Computed values

With r2SCAN, we obtain for Li2PbGeSe2S2 in Fmm2 a lowest ω_opt(Γ) (< 0 if imaginary) of -45.02 cm^-1.

Calculations on Ga3AlAs4 in P3m1, trigonal with PET-OMAD-S (machine-learned potential) yield a lowest ω_opt(Γ) (< 0 if imaginary) of 44.73 cm^-1.